DFT results

OH-terminated α-cristobalite SiO2(101) with 4.9 OH nm⁻² as single silanols, reaction Mg-O-H* + SiH3(NiPr2) → Mg-O-SiH3* + HNiPr2 (next cycle's ligand exchange; following O-H* + MgCp2 → O-Mg(C5H5)* + CpH and then O-Mg(C5H5)* + H2O → O-Mg(OH)* + CpH; the grafted Mg is bonded to two O and one OH of the surface), simulation cell of area 1.63 nm² by HSE06-D3(BJ)//r²SCAN+rVV10 (remark: r2SCAN+rVV10 missed its lab check on barriers; a higher saddle may lie on the way; the reference surface relaxed to a lower form; the starting fragment isn't quite the equation's; the surface rearranged as it relaxed) -> energy barrier relative to the adsorbed reactants 0.55 eV, E_TS relative to the separated reactants -0.54 eV, reverse reaction barrier, measured from an intermediate 0.24 eV
perovskite-structured KNbO3, (111) film, ε_∥ = +2% (biaxial), Cm, pc axes a ≤ b ≤ c by r²SCAN+rVV10 (remark: this method missed its lab check; r2SCAN+rVV10 missed a lab check of how strain shifts anatase's soft mode) -> soft-mode frequency (E ∥ a) 254 cm⁻¹, soft TO mode frequency for E ∥ b 242 cm⁻¹, soft TO mode frequency for E ∥ c 242 cm⁻¹, fractional soft-mode contribution to ε_ion along a 0.74, ratio of the soft-mode dielectric strength to the ionic permittivity along b 0.51, soft-mode dielectric strength normalised to the sum over all polar phonons (E ∥ c) 0.51
amorphous In-Ga-Zn oxide (In:Ga:Zn = 1:3:6), O atom (bonded to 4 Zn; 3.25 Å from the defect) at interstitial H (charge -1; as a hydroxyl; nearest metals Zn at 2.6 Å, Zn at 2.7 Å, Zn at 2.9 Å, Ga at 3.0 Å and In at 3.2 Å) by LAK on r²SCAN geometries (remark: such values missed their lab check; a learned potential made the glass; it may ionize in a larger cell; metals trap two of the electrons, and in HSE06 such forms are almost never as stable as charge +1) -> ¹⁷O QCC (C_Q) 2.20 MHz
elementary step NH3* → NH2* + H* on I-covered Mo(321) with 6.3 preadsorbed I atoms per nm², A = 1.11 nm² by RPBE//rev-vdW-DF2 (remark: the barrier may be too high, as the path starts above the reactants' lowest state; the layer rearranges into a higher form than its reference, and a lower one may exist) -> activation energy (E_a) relative to the adsorbed reactant state 1.36 eV, reverse E_a relative to isolated adsorbed products 1.88 eV, transition-state destabilisation relative to the clean surface, both energies referenced to the gas (positive = less stable) 0.92 eV